Computed values

compound; space group; functional; remark; result
Sc5Au4In; P4/mmm; PET-MAD-S 1.6 (machine-learned potential); -; "elastic stiffness c44 47.06 GPa; VRH Poisson's ratio 0.327; isotropic aggregate VP 3.850 km/s; transverse sound velocity vt of the polycrystalline aggregate 1.952 km/s; Debye temperature derived from elastic moduli 239.5 K"
La2Ni2O5; P42/m; DFT-r2SCAN; -; "elastic stiffness c44 50.40 GPa; VRH Poisson's ratio 0.312; isotropic aggregate VP 5.871 km/s; transverse sound velocity vt of the polycrystalline aggregate 3.070 km/s; Debye temperature derived from elastic moduli 433.5 K"
Sc2Ni2BiSb; R3m; PET-OMat-S (machine-learned potential); -; "elastic stiffness c44 62.67 GPa; VRH Poisson's ratio 0.236"
CsK2OsO4; I-4m2; MACE-MPA-0 (machine-learned potential); -; "elastic stiffness c44 13.15 GPa; VRH Poisson's ratio 0.365; isotropic aggregate VP 3.029 km/s; transverse sound velocity vt of the polycrystalline aggregate 1.396 km/s; Debye temperature derived from elastic moduli 170.4 K"
MnFe7; I4/mmm; DFT-r2SCAN; doubtful; "elastic stiffness c44 112.0 GPa; VRH Poisson's ratio 0.299; isotropic aggregate VP 5.795 km/s; transverse sound velocity vt of the polycrystalline aggregate 3.102 km/s; Debye temperature derived from elastic moduli 448.4 K"
Hf3RhCo2; P4/mmm; SevenNet-l3i5 (machine-learned potential); -; "elastic stiffness c44 6.33 GPa; VRH Poisson's ratio 0.457; isotropic aggregate VP 3.824 km/s; transverse sound velocity vt of the polycrystalline aggregate 1.080 km/s; Debye temperature derived from elastic moduli 144.4 K"
Mo3Si5C8; R3m; MACE-MPA-0 (machine-learned potential); -; "elastic stiffness c44 80.31 GPa; VRH Poisson's ratio 0.266"
CoPt2Cu; R3m; EAM (force field); -; "elastic stiffness c44 53.99 GPa; VRH Poisson's ratio 0.360; isotropic aggregate VP 4.110 km/s; transverse sound velocity vt of the polycrystalline aggregate 1.921 km/s; Debye temperature derived from elastic moduli 272.2 K"